First-principles data

- Bi4Cd2O7I2 in #4, start: HSE06: G0W0 from HSE06 (with r2SCAN's spin-orbit coupling added) least direct gap by G0W0 from HSE06 with spin-orbit coupling 3.28 eV, excess of the least direct gap over the band gap by G0W0 from HSE06 with spin-orbit coupling 0.00 eV